AgGaI$_{4}$ in I$\bar{4}$, no. 82
functional: WC
theoretical smallest valence-to-conduction band gap at the same k-point: 2.219 eV

ZnGaAl in F-43m
functional: LDA
E$_{f}$: 0.02 eV/atom

BiSbAlS$_{4}$Br in Cm, no. 8, (001) in-plane biaxial strain of -1.6%
functional: r2SCAN+D3(BJ)-ATM
theoretical band gap E$_{g}$: 1.84 eV

Sc$_{3}$CuGa$_{5}$ in P$\bar{6}$2m, no. 189
functional: HISS+SOC
electronic density of states near the Fermi level (within about 0.2 eV): 0.344 states/eV per atom

KRb2YI6 in R-3
functional: PET-OMat-S (machine-learned potential)
elastic constant C$_{44}$: 3.93 GPa
max. Γ phonon freq. (computed cell): 148.6 cm^-1
excess enthalpy over a mechanical mixture of R$\bar{3}$ Rb$_{3}$YI$_{6}$ and R$\bar{3}$ K$_{3}$YI$_{6}$: -1.809 meV atom⁻¹
Voigt-Reuss-Hill Poisson ratio ν$_{VRH}$: 0.325
longitudinal sound velocity v$_{l}$ (polycrystalline): 1.956 km s⁻¹
transverse acoustic velocity v$_{T}$ in polycrystalline form: 0.995 km s⁻¹

GaB2As3 in Imm2
functional: MS-PBEl
E$_{f}$: -0.06 eV/atom

Mo$_{3}$Rh$_{2}$Pt in P$\bar{6}$m2, no. 187, at the lattice parameters of Mo$_{3}$Rh$_{2}$Ni
functional: HSE06
theoretical band gap E$_{g}$: 0.00 eV

AgCuTlInTe$_{4}$ in I$\bar{4}$, no. 82
functional: LDA
K$_{0}$: 49 GPa

Ga$_{3}$NSb$_{2}$ in I$\bar{4}$m2, no. 119
functional: r2SCAN
electronic density of states near the Fermi level (within about 0.2 eV): 0.217 states/eV per atom

LiIrTe$_{2}$ in R$\bar{3}$m, no. 166
functional: r2SCAN
remark: without LO-TO splitting
top zone-centre optical mode: 183 cm^-1

ScGa$_{2}$AlN$_{4}$ in P2/m, no. 10, at the lattice parameters of ScIn$_{2}$AlN$_{4}$
functional: MS2
theoretical band gap E$_{g}$: 0.93 eV

Ca$_{3}$HgF$_{8}$ in Pm$\bar{3}$m, no. 221
functional: PBEsol
mean electronic dielectric constant ε$_{∞}$: 2.594
direction-averaged n(0): 1.611
double refraction (n$_{e}$ − n$_{o}$): 0.000

HfZrSe$_{2}$Te$_{2}$ in P$\bar{3}$m1, no. 164, (0001) in-plane biaxial strain of -0.5%
functional: r2SCAN+D3(BJ)
theoretical band gap E$_{g}$: 0.00 eV

BaPb3Ga4O10 in P1
functional: PBEsol
electron effective mass: 0.92 m_0

Cu$_{2}$GaAlO$_{4}$ in P$\bar{3}$m1, no. 164
functional: r2SCAN
remark: doubtful: two programs disagree under PBEsol
reciprocal of the direction-averaged inverse hole effective mass: 4.146 m_0

Sr$_{2}$PtZnN in P4/mmm, no. 123
functional: MACE-MPA-0 (machine-learned potential)
V/N: 23.2 A^3/atom

ZrAuCu in I4mm, no. 107
functional: HSE06
remark: doubtful: it includes the strain energy of another functional's geometry
E$_{f}$: -0.37 eV/atom

AgCu$_{8}$ in I4/mmm, no. 139, +2.4% (001) biaxial strain, out-of-plane dimension fixed
functional: EAM (force field)
remark: without LO-TO splitting
top zone-centre optical mode: 233 cm^-1

RbBaBi in P4/nmm, no. 129
functional: r2SCAN
remark: without LO-TO splitting
top zone-centre optical mode: 93 cm^-1

Rb$_{2}$PdF$_{3}$Cl in Amm2, no. 38, strained +4.5% in shear between [001] and [010]
functional: SevenNet-l3i5 (machine-learned potential)
remark: without LO-TO splitting
top zone-centre optical mode: 463 cm^-1

NbWCuAl3 in R3m
functional: PBEsol
elastic constant C$_{33}$: 397.4 GPa
elastic constant C$_{44}$: 123.9 GPa
Voigt-Reuss-Hill Poisson ratio ν$_{VRH}$: 0.217
longitudinal sound velocity v$_{l}$ (polycrystalline): 6.519 km s⁻¹
transverse acoustic velocity v$_{T}$ in polycrystalline form: 3.921 km s⁻¹
Debye temperature from elastic wave velocities: 532.2 K

Fr2Na6Te3Se in Fmm2
functional: PBEsol
remark: without LO-TO splitting
top zone-centre optical mode: 196 cm^-1

Cu$_{2}$InAlSe$_{3}$S in P1, no. 1
functional: HSE06
theoretical smallest valence-to-conduction band gap at the same k-point: 1.635 eV

AgCuBr$_{6}$ in R$\bar{3}$, no. 148
functional: HISS
remark: without LO-TO splitting
top zone-centre optical mode: 206 cm^-1